Computed values

According to r2SCAN, tetragonal Al4Ag7Ni3Co2Ge2 [P4/mmm] has a cell volume per atom of 14.3 A^3/atom.
At the r2SCAN level, tetragonal Ga2ZnGeP4 [I-42m] shows a cell volume per atom of 20.1 A^3/atom.